First-principles data

orthorhombic Ti<sub>4</sub>CuO<sub>2</sub> (Cmcm) by r²SCAN => absorption of a small sphere in water (400 to 700 nm) 16 μm²/μm³, absorption of a small sphere in water (700 to 1350 nm) 5.1 μm²/μm³
orthorhombic Cs<sub>3</sub>(BF<sub>4</sub>)F<sub>2</sub> (Cmc2<sub>1</sub>) by r²SCAN => nearest neighbours (B–F) 1.40 Å, nearest neighbours (Cs–F) 2.72 Å
tetragonal Co<sub>2</sub>ZnSi (P4/mmm) by r²SCAN => bulk modulus 197 GPa
orthorhombic NbCo<sub>6</sub>Al<sub>5</sub> (Cmmm) by r²SCAN => largest spin moment within a sphere 0.91 μB